r²SCAN+rVV10 predicts that rhombohedral Ag7 Sb1 Te6 [R3] has an electron occupation of the 4d subshell per silver atom of 9.9, an occupied Ag 4d band center relative to the Fermi level of -4.29 eV, an electron occupation of the 5s subshell per antimony atom of 1.9, an occupied Sb 5s band center relative to the Fermi level of -9.00 eV, an electron occupation of the 5p subshell per antimony atom of 2.7 and an electron occupation of the 5s subshell per tellurium atom of 1.9.